Calculated properties

crystal  system  theory  remark  transition level above valence band of amorphous InGaZnO4 (+4/+3) [eV]
an O vacancy with added N near the interface of amorphous SiO2 on amorphous InGaZnO4  0.3 Å into the amorphous SiO2 from interface 1  TASK  one site in one model; one charge is only metastable; the passivant doesn't stay bonded at the defect; a nearby site is lower; a lower state of another sort isn't counted; includes a wider rearrangement of the stack; an unsure charge correction; its depth differs with its charge; the same calculation in HSE06 missed its lab check  -0.06